Simulation summary

* SrAu6F8 in R-3: r²SCAN theoretical density 9.903 g/cm³, average nearest-neighbor distance ⟨d_NN⟩ 2.203 Å, a 9.652 Å, unit cell dimension c 8.863 Å, average nearest-neighbor distance at the 7-coordinate Au site 2.609 Å
* SrLaAu2Ga2 in P-3m1: MACE-MPA-0 (machine-learned potential) ΔH_f -0.73 eV per atom
* Ca4ScGa5O13 in I-4: r²SCAN (remark: doubtful: the cells may differ in a second way, such as a distortion that only some of them made, so their differences needn't come from the stated change) cell volume per atom 15.3 Å3/atom
* Y2CuAl3 in Cm: MACE-MPA-0 (machine-learned potential) ΔH_f -0.48 eV per atom
* Al2SbBi in I-42d: DFT-LDA (remark: without LO-TO splitting) highest phonon wavenumber at q = 0 (without LO–TO splitting) 337 cm-1
* As2Te3 in Pnma: rVV10 theoretical density 5.589 g/cm³, average nearest-neighbor distance ⟨d_NN⟩ 2.762 Å, a 13.67 Å, lattice parameter b 4.094 Å, unit cell dimension c 11.31 Å, Te-site bond distance averaged over the first neighbor shell 2.801 Å [lab value: As2Te3 (monoclinic, C2/m): density 6.25 g/cm³]
* PbSn in R-3m: PBEsol+SOC calculated energy band gap 0.00 eV
* YPdZn4 in R3m: GGA-PBEsol lowest Γ-point phonon frequency excluding acoustic modes (imaginary reported as negative) 74.38 cm-1
* Hf4Al2CN in P-3m1: r2SCAN+rVV10 mean density of states in a window of roughly ±0.2 eV centred on E_F 0.348 states/eV per atom
* SrPtAs in I41md: PET-MAD-S 1.6 (machine-learned potential) energy difference ΔE with respect to the P63/mmc phase -12.96 meV per atom
* Sc2InAlN4 in Pm, uniaxially strained by +2% along [010], zero transverse strain: DFT-LDA calculated min. direct gap 1.992 eV
* CsLiS in P63/mmc: DSH calculated energy band gap 4.37 eV
* CrHfAs2 in P-3m1, (0001) biaxial strain, ε = -1%: r²SCAN cell volume per atom 18.3 Å3/atom
* LuIrCoIn in F-43m: HSE mean density of states in a window of roughly ±0.2 eV centred on E_F 0.158 states/eV per atom, mean magnitude of the group velocity on the Fermi surface 3.890 10⁵ m/s, arithmetic mean of the Voigt and Reuss shear moduli 88.74 GPa, Young's modulus E in the Hill approximation 223.4 GPa, elastic tensor component C11 247.8 GPa, elastic tensor component C12 107.8 GPa
* Gd2MnNi2 in Immm: r²SCAN (remark: without LO-TO splitting) highest phonon wavenumber at q = 0 (without LO–TO splitting) 206 cm-1
* Pb3Zr2HfO9 in P3m1: AM05 electron effective mass 0.37 m_0
* ScTaO4 in P21/c: GGA-PBEsol bulk elastic modulus 208 GPa
* wolframite-type MgMoO4 in P2/c: MACE-MPA-0 (machine-learned potential) bulk elastic modulus 124 GPa
* CaPd2Al in Pmmn: WC (remark: doubtful) mean density of states in a window of roughly ±0.2 eV centred on E_F 0.363 states/eV per atom
* In4P3Bi in P-43m: MACE-MPA-0 (machine-learned potential) cell volume per atom 29.7 Å3/atom
* Mg4AgCu in I422: r²SCAN intrinsic resistivity at 300 K 5.2 μΩ·cm
* Rb2TeO3 in P321: r²SCAN (remark: without LO-TO splitting) highest phonon wavenumber at q = 0 (without LO–TO splitting) 769 cm-1
* Li2TiN2 in P-3m1: r²SCAN cell volume per atom 8.7 Å3/atom
* Ag2In in Cm: HSEsol mean density of states in a window of roughly ±0.2 eV centred on E_F 0.228 states/eV per atom
* Hf2VRu in P4/mmm: DFT-LDA (remark: not the ground state) calculated energy band gap 0.00 eV
* Ga4NP3 in P3m1: r2SCAN+rVV10 ΔH_f -0.36 eV per atom
* Rb2AuAs in Cmcm: HSE electron effective mass 0.40 m_0
* Sb2SO6 in C2/c, (010) biaxial strain, ε = -1.5%: GGA-PBEsol (remark: without LO-TO splitting) highest phonon wavenumber at q = 0 (without LO–TO splitting) 1116 cm-1
* ZnWSe4 in C2/c: HSE calculated energy band gap 0.00 eV
* LiAg4F5 in I4/m: GGA-PBEsol lowest Γ-point phonon frequency excluding acoustic modes (imaginary reported as negative) -98.24 cm-1
* HfRuRhGa in F-43m: MS0 cell volume per atom 14.9 Å3/atom
* Pt2CuGa in Cmmm: r²SCAN (remark: without LO-TO splitting) highest phonon wavenumber at q = 0 (without LO–TO splitting) 226 cm-1